{"formula": "gaseous Ta(NEtMe)3", "case": "name: tris(ethylmethylamido)tantalum", "xc": "ωB97X-D3(BJ)", "zero-point energy E_ZP [eV]": 9.055}
{"formula": "gaseous Te(OH)(OEt)⁻", "case": "doublet, anion of: ethoxo(hydroxo)tellurium", "xc": "ωB97X-D3(BJ)", "zero-point energy E_ZP [eV]": 2.219}
{"formula": "gaseous POCl⁺", "case": "doublet, cation of: chlorooxophosphorus", "xc": "ωB97X-D3(BJ)", "zero-point energy E_ZP [eV]": 0.134}
{"formula": "gaseous InMe3(CO)⁺", "case": "doublet, cation of: carbonyltrimethylindium", "xc": "ωB97X-D3(BJ)", "zero-point energy E_ZP [eV]": 3.042}
{"formula": "gaseous CoCp(N2)", "case": "name: (cyclopentadienyl)(dinitrogen)cobalt", "xc": "ωB97X-D3(BJ)", "zero-point energy E_ZP [eV]": 2.508}
{"formula": "gaseous Zr(OtBu)2⁺", "case": "doublet, cation of: bis(tert-butoxo)zirconium", "xc": "ωB97X-D3(BJ)", "zero-point energy E_ZP [eV]": 6.888}
{"formula": "gaseous (CF3CO)2O⁻", "case": "doublet, anion of: trifluoroacetic anhydride", "xc": "ωB97X-D3(BJ)", "zero-point energy E_ZP [eV]": 1.372}
{"formula": "gaseous AlBr3(C2H4)", "case": "name: tribromo(ethylene)aluminium", "xc": "ωB97X-D3(BJ)", "zero-point energy E_ZP [eV]": 1.573}
{"formula": "gaseous RhH(PF3)2⁻", "case": "doublet, anion of: hydridobis(trifluorophosphine)rhodium", "xc": "ωB97X-D3(BJ)", "zero-point energy E_ZP [eV]": 0.703}
{"formula": "gaseous PHF2⁻", "case": "doublet, anion of: difluorophosphine", "xc": "ωB97X-D3(BJ)", "remark": "the ion is at best metastable", "zero-point energy E_ZP [eV]": 0.301}
{"formula": "gaseous GaBr3(CO)⁺", "case": "doublet, cation of: tribromo(carbonyl)gallium", "xc": "ωB97X-D3(BJ)", "zero-point energy E_ZP [eV]": 0.277, "lowest harmonic wavenumber ν̃_min [cm^-1]": 49, "highest harmonic frequency ω_max [cm^-1]": 2366}
{"formula": "gaseous Ga(O2CH)2⁻", "case": "singlet, rearranged, anion of: bis(formato)gallium", "xc": "ωB97X-D3(BJ)", "zero-point energy E_ZP [eV]": 1.233}
{"formula": "gaseous LaH(vinyl)2", "case": "name: hydridodivinyllanthanum", "xc": "ωB97X-D3(BJ)", "zero-point energy E_ZP [eV]": 2.335}
{"formula": "gaseous BiCl3⁻", "case": "doublet, anion of: bismuth trichloride", "xc": "ωB97X-D3(BJ)", "zero-point energy E_ZP [eV]": 0.057}
{"formula": "gaseous SiHCl", "case": "name: chlorosilylene", "xc": "ωB97X-D3(BJ)", "zero-point energy E_ZP [eV]": 0.213}
{"formula": "gaseous Ir(iPr-amd)⁺", "case": "doublet, cation of: (N,N'-diisopropylacetamidinato)iridium", "xc": "ωB97X-D3(BJ)", "zero-point energy E_ZP [eV]": 6.686}
{"formula": "gaseous Ag(C2H4)⁻", "case": "singlet, in loosely held pieces, anion of: (ethylene)silver", "xc": "ωB97X-D3(BJ)", "zero-point energy E_ZP [eV]": 1.394, "lowest harmonic wavenumber ν̃_min [cm^-1]": 39, "highest harmonic frequency ω_max [cm^-1]": 3233}
{"formula": "gaseous ZrF3(OH)", "case": "name: trifluoro(hydroxo)zirconium", "xc": "ωB97X-D3(BJ)", "zero-point energy E_ZP [eV]": 0.503, "lowest harmonic wavenumber ν̃_min [cm^-1]": 163, "highest harmonic frequency ω_max [cm^-1]": 4009}
{"formula": "gaseous ZnCl(OSiH3)", "case": "name: chloro(siloxo)zinc", "xc": "ωB97X-D3(BJ)", "zero-point energy E_ZP [eV]": 0.835, "lowest harmonic wavenumber ν̃_min [cm^-1]": 9, "highest harmonic frequency ω_max [cm^-1]": 2250}
{"formula": "gaseous AuMe2⁺", "case": "singlet, cation of: dimethylgold", "xc": "ωB97X-D3(BJ)", "zero-point energy E_ZP [eV]": 1.995}
{"formula": "gaseous ReI4⁺", "case": "triplet, cation of: rhenium tetraiodide", "xc": "ωB97X-D3(BJ)", "zero-point energy E_ZP [eV]": 0.082, "lowest harmonic wavenumber ν̃_min [cm^-1]": 54, "highest harmonic frequency ω_max [cm^-1]": 274}
{"formula": "gaseous As(SH)3", "case": "name: tris(sulfanyl)arsine", "xc": "ωB97X-D3(BJ)", "zero-point energy E_ZP [eV]": 0.805, "lowest harmonic wavenumber ν̃_min [cm^-1]": 116, "highest harmonic frequency ω_max [cm^-1]": 2740}
{"formula": "gaseous Ir(CO)(NO)⁺", "case": "doublet, cation of: carbonyl(nitrosyl)iridium", "xc": "ωB97X-D3(BJ)", "zero-point energy E_ZP [eV]": 0.431, "lowest harmonic wavenumber ν̃_min [cm^-1]": 47, "highest harmonic frequency ω_max [cm^-1]": 2283}
{"formula": "gaseous Zn(NEt2)⁺", "case": "triplet, cation of: (diethylamido)zinc", "xc": "ωB97X-D3(BJ)", "remark": "the ion is at best metastable", "zero-point energy E_ZP [eV]": 3.730}